Simulation summary

rhombohedral Pt<sub>2</sub>PdSi<sub>4</sub> [R-3m] / DFT-r2SCAN / volume 16 Å³ per atom
trigonal InSbSSe<sub>2</sub> [P3m1], isolated sheet, 2-layer-thick film / DFT (LDA) (remark: doubtful) / ionization potential 4.8 eV
tetragonal Sr<sub>2</sub>Ag [I4/mcm], (101) surface plane, 7.9 Å slab / DFT-PBEsol / work function 2.6 eV
monoclinic AuPO<sub>4</sub> [C2/c], platinum at the gold position (PtAu), substitution level 1/6 / DFT-r2SCAN / computed gap between filled and empty levels 0.547 eV
orthorhombic Na<sub>2</sub>CoSe<sub>2</sub> [Ibam], chromium at the cobalt position (CrCo), substitution level 1/6 / DFT-HSE06 (remark: not the ground state) / net spin moment of the cell 19 μB / largest spin moment on one atom 3.295 μB
monoclinic Mg<sub>2</sub>Sc<sub>2</sub>MnS<sub>6</sub> [C2/m], (110) surface plane, 5.2 Å slab / DFT-HSE06 / net moment 0.5 μB per atom
tetragonal MgIrGe [P4/nmm], (100) surface plane, 12.2 Å slab / LDA+SOC / density of states within about 0.2 eV of the Fermi level 0.502 states/eV per atom
monoclinic Ag<sub>2</sub>Nb<sub>2</sub>SeS<sub>5</sub> [Cm] / DFT-r2SCAN / density of states within about 0.4 eV of the Fermi level 0.082 states/eV per atom / energy of mixing from AgNbSe3 and AgNbS3 in the Cmcm structure 1.194 meV/atom
monoclinic SrRhBi [P2<sub>1</sub>/m], (010) surface plane, 9.0 Å slab / DFT-PBEsol / work function 3.9 eV
rhombohedral VHf<sub>2</sub>TaC<sub>4</sub> [R-3m], niobium at the hafnium position (Nb<sub>Hf</sub>), substitution level 1/8 / PET-MAD-S 1.6 (machine-learned potential) / substitution energy 0.8 eV
cubic Sc<sub>2</sub>Co<sub>6</sub>B [Fm-3m], neutral vacant boron site (VB), 36 atoms per supercell / DFT-r2SCAN / density of states within about 0.4 eV of the Fermi level 0.703 states/eV per atom / spin polarisation near the Fermi level -77.64 % / net spin moment of the cell 21.82 μB / largest spin moment on one atom 1.514 μB
K2Pb2O3 [I213], Ga substituting for Pb, 1 in 8 / DFT-r2SCAN / substitution energy -0.1 eV
tetragonal Ta<sub>4</sub>NiPt [I422] / DFT-r2SCAN / bulk modulus 241 GPa
rhombohedral CaBi<sub>2</sub>SnO<sub>6</sub> [R3], antimony at the tin position (SbSn), substitution level 1/4 / DFT-PBEsol / substitution energy 2.2 eV
monoclinic ZrTi<sub>5</sub>C<sub>6</sub> [C2/m], phosphorus at the carbon position (PC) (site 1 of 2), substitution level 1/18 / r2SCAN+D3(BJ) / density of states within about 0.4 eV of the Fermi level 0.156 states/eV per atom
MgZn6Ga2 [Immm], (010) surface, 11.1 Å film / DFT-r2SCAN / surface energy 1.0 J/m²